Simulation summary

HfTa15O35 (space group Pm) | DFT-r2SCAN | energy of formation: -3.0 eV per atom
orthorhombic palladium(II) bromide (PdBr2) (space group Pnnm) | r2SCAN+rVV10 | energy of formation: -0.4 eV per atom [experimental value: formation enthalpy -104 kJ/mol (PdCl2 type)]
monoclinic TaO2(OCN) (space group P21) | DFT-r2SCAN | energy of formation: -1.8 eV per atom
rhombohedral Li15Cu8Si8 (space group R3m) | DFT-r2SCAN | energy of formation: -0.3 eV per atom
orthorhombic strontium thorate (SrThO3) (space group Pnma) | DFT-r2SCAN | energy of formation: -3.6 eV per atom
tetragonal Sc2Bi (space group I4/mmm) | DFT-PBE | energy of formation: -0.5 eV per atom
Na2LiCoF6 (space group R-3), no spin | r2SCAN+U | energy of formation: -2.7 eV per atom
Y2PtAg (space group Fm-3m) | DFT-PBEsol | energy of formation: -0.8 eV per atom
orthorhombic RbLiPdAs2 (space group Cmcm) | DFT-r2SCAN | energy of formation: -0.6 eV per atom
hexagonal LiMoRh6 (space group P-6m2) | DFT-r2SCAN | energy of formation: -0.2 eV per atom
orthorhombic CaMnAs2 (space group Imm2) | DFT-r2SCAN | energy of formation: -0.9 eV per atom
tetragonal copper gallium telluride (CuGaTe2) (space group P-42c) | r2SCAN+rVV10 | energy of formation: -0.3 eV per atom [experimental value: CuGaTe2 (I-42d): formation enthalpy -168.2 kJ/mol]
tetragonal LaOsH8 (space group I-4m2) | DFT-PBEsol | energy of formation: -0.3 eV per atom
monoclinic mercury indium selenide (HgIn2Se4) (space group P21/m) | HSE06+D3 | energy of formation: -0.5 eV per atom
monoclinic KI3Cl2 (space group P21/m) | r2SCAN+rVV10 | energy of formation: -0.9 eV per atom
orthorhombic YRh2Zn3 (space group Imma), ISPIN = 1 | DFT-r2SCAN | energy of formation: -0.6 eV per atom